isolated Na⁰–P⁰ atom pair, zero of energy at infinitely separated atoms, lowest electronic state obtained by scalar-relativistic Hartree-Fock (remark: not checked against measurements) → interaction energy (2.4 Å apart) -0.080 eV
HfO2 [Pca21], Ag migration by the interstitial mechanism, path: the lowest for long-range travel along one line, charge 0 by r2SCAN meta-GGA (remark: not checked against measurements) → migration barrier 1.15 eV
MoO(NH)(OH) adsorbate on the mixed molybdenum/nitrogen termination of beta-Mo2N(001) by RPBE//rev-vdW-DF2 (remark: the same calculation in rev-vdW-DF2 missed its lab check) → formation energy (against Mo(s), NH3(g), H2O(g) and H2(g)) -1.16 eV
reaction NiCp2(g) + SiH3N(CH3)2(g) → NiSi(s) + 2 CpH(g) + CH3NCH2(g) + H2(g) by rev-vdW-DF2 (remark: this method missed its lab check, putting depositions too far uphill) → electronic reaction energy -0.64 eV, reaction free energy with each gas at 1 bar (200 °C) -1.98 eV, reaction free energy with each gas at 1 bar (300 °C) -2.24 eV, reaction free energy with each gas at 1 bar (400 °C) -2.50 eV
ZrO2 with the monoclinic P21/c crystal structure, epitaxially strained to the (101) plane of the polar phase at +3% biaxial strain, in its own lowest-energy orientation by DFT (PBEsol) (remark: not checked against measurements) → calculated band gap 4.00 eV
amorphous Al2O3 surface with an OH density of 7.2 nm⁻², reaction O-H* + MoO2Cl2 → O-MoO2Cl* + HCl at a full inhibitor layer of butanoic acid (bound by nPrCOOH + OH* → C4H7O2* + H2O; 4.5 per nm²), surface cell area 1.11 nm², p = 10 Pa by transition-state theory on HSE06-D3(BJ)//r2SCAN+rVV10 (remark: not checked against measurements; from a constrained structure, not a true saddle; one patch of a glass that a learned potential made; the constraint may raise the top; the slab has a lower form; the true top may be higher; with estimated vibrations) → log10 of the net rate per site in s⁻¹, ignoring competing reactions (250 °C) -19.2, log10 of the net rate per site in s⁻¹, ignoring competing reactions (400 °C) -15.0, log10 of the net rate per site in s⁻¹, ignoring competing reactions (550 °C) -12.3
gaseous AsClBr⁺, singlet, cation of: bromochloroarsenic by ωB97X-D3(BJ) → Hirshfeld charge on the As atom 0.67 e, Hirshfeld charge on the Cl atom 0.12 e, Hirshfeld charge on the Br atom 0.21 e
metal-ferroelectric-metal stack of (001)-oriented P4mm PbTiO3 and Pt(001) electrodes at zero bias, 16 cation planes thick, ending in TiO2 below and PbO above, fcc Pt strained to fit the film, abrupt single-domain model, at the bottom electrode by TASK on r2SCAN+rVV10 geometries (remark: the same calculation in r2SCAN+rVV10 missed its lab check; a band edge is near the Fermi level in r2SCAN+rVV10, so carriers may spill into the film; includes any change in the interface's bonding) → change in the electron barrier on polarization switching (pointing away from the electrode minus toward it) 1.02 eV
non-crystalline InGaZnO4 formed by cooling at 270 kelvin per picosecond, O atom (bonded to 2 In and 1 Ga at 1.87 to 2.20 Å), sample 2, generated by quenching, no defect introduced by LAK on r2SCAN geometries (remark: such values missed their lab check; a learned potential made the glass) → quadrupole coupling C_Q of ¹⁷O 5.53 MHz
otherwise H-covered Si(001)-2×1, band of the wag of SiH2 bonded to Cl and Sn (one mode per cell) at the reacting site after the step SiH2Cl2(g) → SiH2Cl* + Cl* (at the two atoms of one dimer (bare Si and bare Sn)), 2.4 nm² cell by DFT (PBEsol) (remark: not checked against measurements; the product may have lower forms) → infrared intensity (per cell, field normal to the surface) 130 km/mol
Ru(EtCp)2 adsorbed on bare cubic TaN(100), distorted, coverage 0.65 per nm², intact by r2SCAN+rVV10 (remark: the thin slab distorts; the surface is metastable, as it has a lower form) → net Bader charge on the adsorbate -0.04 e, work function change on adsorption -0.66 eV
I/Cu(100) with 11.8 I atoms nm⁻² adsorbed on the originally clean surface, reaction I(g) → I(surface), 1.01 nm^2 surface supercell by RPBE//r2SCAN+rVV10 (remark: r2SCAN+rVV10 missed its lab check; a rebuilt layer, which a real surface needn't reach) → mean reaction energy (from zero up to this coverage) -1.55 eV
the gas-phase reaction Ga(OtBu)3 + H2O → Ga(OH)(OtBu)2 + tBuOH by ωB97M(2)//PBE0-D3(BJ) (remark: not checked against measurements) → reaction enthalpy at 298 K 6.9 kJ/mol
an isolated pair of neutral B and Ga atoms, lowest electronic state found, classical scattering by the repulsive part of the potential, by centre-of-mass energy by scalar-relativistic MP2 (remark: not checked against measurements) → momentum-transfer cross section (at 100 eV) 2.01 Å², momentum-transfer cross section (at 300 eV) 1.08 Å², momentum-transfer cross section (at 1000 eV) 0.486 Å², momentum-transfer cross section (at 3000 eV) 0.193 Å²
gaseous Zr(CF3)Cl3, name: trichloro(trifluoromethyl)zirconium by PBE0-D3(BJ)//ωB97X-D3(BJ) (remark: not checked against measurements) → vertical ionization energy 10.97 eV, adiabatic ionization energy (the cation is rearranged) 9.50 eV, vertical electron affinity 1.51 eV, adiabatic electron affinity 1.98 eV, anion vertical detachment energy 2.52 eV
Ru2P [Pnma], r2SCAN structure, axes b < a < c by HSE06 + Boltzmann transport with a constant relaxation time (remark: the same calculation in r2SCAN missed its lab check on Hall coefficients for a constant mean free path; a component's sign depends on the scattering that is assumed) → ordinary weak-field Hall coefficient at 295 K (negative if electron-like) (field along a) -3.97 ×10⁻¹⁰ m³/C, ordinary weak-field Hall coefficient at 295 K (negative if electron-like) (field along b) -0.515 ×10⁻¹⁰ m³/C, ordinary weak-field Hall coefficient at 295 K (negative if electron-like) (field along c) -8.39 ×10⁻¹⁰ m³/C, ordinary weak-field Hall coefficient at 295 K (negative if electron-like) (averaged over directions) -4.29 ×10⁻¹⁰ m³/C